- α-Al2O3 in R-3c, Bi on Al's site, charge +1, spin 1/2, about C3 symmetry, nucleus: Al with 6 O at 1.80 to 1.98 Å, 2.96 Å from the atom with the most spin, mean of 3 alike: HSE06 (remark: the isotropic part lacks core polarization) a_iso(²⁷Al) -4.53 MHz, ²⁷Al anisotropic hyperfine constant b (A∥ = a + 2b) 0.31 MHz
- w-AlN, H-Li pair (H_{i}–Li_{Al}), charge 0, spin 1/2, about Cs symmetry, nucleus: Al with 4 N at 1.88 to 1.90 Å, 4.63 Å from the atom with the most spin, mean of 2 alike: HSE06 (remark: the isotropic part lacks core polarization) a_iso(²⁷Al) -0.10 MHz, ²⁷Al anisotropic hyperfine constant b (A∥ = a + 2b) 1.21 MHz